According to MACE-MPA-0+D3(BJ) (machine-learned potential), TiSi3O8 (space group Immm) has a formation energy of -2.9 eV per atom.
At the MS2 level, ScInGa2O6 (space group R3) (remark: doubtful: it includes the strain energy of another functional's geometry) shows a formation energy of -2.2 eV per atom.